Computed values

Y₂NiP [Amm2] / r2SCAN / mean Bader basin volume (Y): 16.2 Å³ / mean Bader basin volume (Ni): 23.2 Å³ / mean Bader basin volume (P): 25.6 Å³
Ba₂Zn₄AlGe₃ [P4̄m2] / r2SCAN / mean Bader basin volume (Ba): 25.5 Å³ / mean Bader basin volume (Zn): 18.1 Å³ / mean Bader basin volume (Al): 18.3 Å³ / mean Bader basin volume (Ge): 24.9 Å³